Task: estimate the PBEsol result for the HfBiZn(110) surface (space group P4/mmm) (6.8 Å slab) (remark: doubtful: the cells may differ in a second way, such as a distortion that only some of them made, so their differences needn't come from the stated change).
Answer: density of states within about 0.2 eV of the Fermi level 0.451 states/eV per atom

Task: estimate the PBE result for the alpha-ZrSi(100) surface (space group Pnma) (13.9 Å slab).
Answer: density of states within about 0.2 eV of the Fermi level 0.527 states/eV per atom

Task: estimate the PBE result for the SiAl₂(101̄0) surface (space group P3̄m1) (7.4 Å slab).
Answer: density of states within about 0.2 eV of the Fermi level 0.381 states/eV per atom

Task: estimate the PBEsol result for the (001) surface of orthorhombic NiGe (space group Pnma) (5.7 Å film).
Answer: density of states within about 0.2 eV of the Fermi level 0.565 states/eV per atom

Task: estimate the PBEsol result for TiZrCN (space group P4/mmm).
Answer: density of states within about 0.2 eV of the Fermi level 0.322 states/eV per atom and mean Fermi velocity 6.199 10⁵ m/s

Task: estimate the PBEsol result for Sc₂ZnPb (space group P4/mmm).
Answer: density of states within about 0.2 eV of the Fermi level 0.641 states/eV per atom and mean Fermi velocity 3.144 10⁵ m/s

Task: estimate the RPBE result for AuAgAl (space group R3m).
Answer: density of states within about 0.2 eV of the Fermi level 0.252 states/eV per atom and mean Fermi velocity 10.76 10⁵ m/s

Task: estimate the r2SCAN result for the (100) surface of RuC2 (space group Pmmn) (6.4 Å film).
Answer: density of states within about 0.2 eV of the Fermi level 0.591 states/eV per atom

Q: What does RPBE give for a thin (100)-oriented layer of WP (approximately 8 Å thick, with Bi on the outermost P sites)?
A: The density of states within about 0.2 eV of the Fermi level is 0.528 states/eV per atom.

Task: estimate the PBE result for a thin (101̄0)-oriented layer of Sc₂VN₃ (thickness ≈ 8 Å, indexed as {211} in the underlying cubic cell, Lu substituted for the outermost Sc).
Answer: density of states within about 0.2 eV of the Fermi level 0.361 states/eV per atom, spin polarisation near the Fermi level 48.75 % and largest spin moment on one atom 0.402 μB

Task: estimate the r2SCAN result for the (001) surface of Ti2VC3 (space group Immm) (13.5 Å film).
Answer: density of states within about 0.2 eV of the Fermi level 0.329 states/eV per atom

Q: What does r2SCAN give for the (100) surface of Sc3RuC4 (space group Immm) (8.2 Å film)?
A: The density of states within about 0.2 eV of the Fermi level is 0.531 states/eV per atom.

Task: estimate the PBE result for the ε-TaN(101̄0) surface (space group P6̄2m) (12.0 Å slab).
Answer: density of states within about 0.2 eV of the Fermi level 0.335 states/eV per atom

Q: What does r2SCAN give for the InGa(110) surface (space group Pm3̄m) (7.5 Å slab)?
A: The density of states within about 0.2 eV of the Fermi level is 0.453 states/eV per atom.

Q: What does LDA give for the TiVCo₂Si₂(100) surface (space group Pmn2₁) (5.4 Å slab)?
A: The density of states within about 0.2 eV of the Fermi level is 1.148 states/eV per atom.

Task: estimate the PBE result for Pb3C2Ge (space group P3m1).
Answer: density of states within about 0.2 eV of the Fermi level 0.262 states/eV per atom

Task: estimate the r2SCAN result for the NiSiAs(110) surface (space group F4̄3m) (9.9 Å slab).
Answer: density of states within about 0.2 eV of the Fermi level 0.427 states/eV per atom

Q: What does r2SCAN+rVV10 give for MoPt2 (space group Immm)?
A: The density of states within about 0.2 eV of the Fermi level is 0.576 states/eV per atom and the mean Fermi velocity is 5.662 10⁵ m/s.

Q: What does PBEsol give for the Ti₃O₅(001) surface (space group Cmcm) (14.9 Å slab)?
A: The density of states within about 0.2 eV of the Fermi level is 0.498 states/eV per atom and the largest spin moment on one atom is 0.000 μB.

Task: estimate the r2SCAN result for the Al(111) surface (9.2 Å slab).
Answer: density of states within about 0.2 eV of the Fermi level 0.435 states/eV per atom

Q: What does PBEsol give for the (100) surface of NbReSi4 (space group C2/m) (4.0 Å film)?
A: The density of states within about 0.2 eV of the Fermi level is 0.993 states/eV per atom.

Task: estimate the PBE result for the MnGaGe(001) surface (space group P4/nmm) (17.6 Å slab).
Answer: density of states within about 0.2 eV of the Fermi level 0.501 states/eV per atom, spin polarisation near the Fermi level -0.97 % and largest spin moment on one atom 2.227 μB

Q: What does LDA give for the WC-type WN(112̄0) surface (7.2 Å slab)?
A: The density of states within about 0.2 eV of the Fermi level is 0.629 states/eV per atom.

Task: estimate the PBEsol result for the NiPt(101̄0) surface (space group R3̄m) (3.8 Å slab).
Answer: density of states within about 0.2 eV of the Fermi level 1.798 states/eV per atom, spin polarisation near the Fermi level -51.27 % and largest spin moment on one atom 0.906 μB